Computed values

Crystal; System; Theory; Greatest force pulling the W back [eV/Å]; Rise of the W at the greatest force [Å]; Angle of its flight from the normal (as the W comes clear) [degrees]; Kinetic energy of its lateral motion (as the W comes clear) [eV]; Kinetic energy of the slab (as the W comes clear) [eV]; Largest displacement in the slab (as the W comes clear) [Å]
bare (100) face of W; recoil ejection of W from the surface, kick along the outward normal to the W atom, which has 9 W-W bonds to the surface and is outermost, 0.80 nm² cell at 0 K, one trajectory after a recoil of 8.911 eV; r²SCAN molecular dynamics; 3.48; 0.87; 0; 0.00; 0.35; 0.14